| Formula | Symmetry | Theory | Result |
|---|---|---|---|
| Ag1 Br2 H1 | I4/mcm | MACE-MPA-0 (machine-learned potential) | lowest optical phonon at the zone centre (negative if imaginary) -34.69 cm⁻¹ |
| Te6 Ti3 V1 | R-3 | PET-OMat-S (machine-learned potential) | elastic constant C44 47.10 GPa; Poisson's ratio (Hill average) 0.176; longitudinal speed of sound in a polycrystal 3.594 km/s; transverse speed of sound in a polycrystal 2.253 km/s; elastic Debye temperature 252.6 K |